Calculated properties

compound	space group	functional	result
CrCo4	I4/m	r²SCAN	heat of formation 0.16 eV/atom
monoclinic Ba₂GeAs₂	P2₁/c, monoclinic	HSE06	theoretical direct gap E_g^dir 0.09 eV; theoretical band gap with SOC 0.05 eV